Compound  Case  Method  Remark  Result
hydrogen-passivated Si(100)-2×1 surface with one H bonded to each dimer Si atom  reaction Si-H* + ZrCl4 → Si-Cl* + ZrHCl3 (ligand's swap with surface hydrogen), calculated in a cell of 1.18 square nanometers  r2SCAN+rVV10  its k-points omit Γ, so the gap may be too wide  vacuum-referenced highest occupied level of the unreacted slab -5.25 eV; slab ε_LUMO referenced to the vacuum level (before reaction) -3.56 eV; position of the slab's highest filled level on the vacuum scale following the reaction and release of any volatile product -5.46 eV
amorphous SiO2 film surface with an areal OH density of 4.1/nm²  inhibitor layer of isopropanol (bound by iPrOH → C3H7O* + H*, opening a bond of the surface), 1.45 nm² periodic slab, molecular surface concentration 0.7 nm⁻²  r2SCAN+rVV10  one patch of a glass that a learned potential made; sensitive to the site; the slab has a lower form; this layer may not form  highest occupied state of the slab referenced to the vacuum level -7.82 eV; E_CBM − E_vac of the slab -1.45 eV